Calculated properties

* InGa2N3 (space group Cc): DFT-r2SCAN theoretical Kane energy at the minimum direct band gap 6.28 eV, theoretical offset of the absorption edge above Eg 0.05 eV